Simulation summary

| Crystal | Symmetry | System | Method | Remark | Result |
|---|---|---|---|---|---|
| Al2Cu2TeSeS2 | P1, No. 1 | - | HSE | - | average bond length from Te to its 4 closest atoms 2.582 Å |
| HgPb3SeTe3 | Amm2, No. 38 | - | HSE | - | computed direct band gap 1.029 eV |
| TaGeSi | Fdd2, No. 43 | - | r²SCAN | - | heat of formation -0.26 eV/atom |
| GdCuO2 | P63/mmc | -2% biaxial strain in the (0001) plane | r²SCAN | without LO-TO splitting | highest phonon wavenumber at q = 0 (without LO–TO splitting) 729 cm^-1 |
| ZrTe2 | P21/m | - | HISS | - | computed direct band gap 1.292 eV |
| PtN2O2 | R-3m, No. 166 | (0001)-plane biaxial strain: +1.5% | PBEsol0 | - | computed Eg 3.84 eV |
| Cd2HgSSe2 | P3m1, No. 156 | - | r²SCAN | - | volume per atom 22.4 Å^3/atom |
| InSc2CuN | P4/mmm, No. 123 | - | HSE | without LO-TO splitting | highest phonon wavenumber at q = 0 (without LO–TO splitting) 435 cm^-1 |
| CuAuCo | P3m1, No. 156 | (11-20)-plane biaxial strain: +3% | GGA-PBEsol | - | volume per atom 13.8 Å^3/atom |
| CdHgZn2Se4 | P-42m | - | HSE | - | heat of formation -0.69 eV/atom |
| Al2C | P-3m1, No. 164 | - | r2SCAN-L | - | volume per atom 12.1 Å^3/atom |
| MoTa4 | R-3m, No. 166 | - | r²SCAN | - | DOS within ~0.2 eV of EF 1.020 states/eV per atom; Drude plasma energy ħω_p averaged over directions 6.287 eV; intraband plasma energy for polarisation parallel to the basal plane 6.354 eV; unscreened plasma frequency along c 6.152 eV; ρ0λ averaged over transport directions 6.551 10⁻¹⁶ Ω m²; ab-plane ρ × λ 6.302 10⁻¹⁶ Ω m² |